{"compound": "HfSnO4", "space_group": "I-4m2, no. 119", "system": "-0.8% equibiaxial strain in (110)", "method": "PBEsol", "atomic volume [A^3/atom]": 13.8}